First-principles data

TiTmSbO6 (space group #149) by DFT (r2SCAN) → V/N 12.2 Å3/atom
ordered KW1.5Mo1.5Se3 (space group #174) by r2SCAN+rVV10 → V/N 22.7 Å3/atom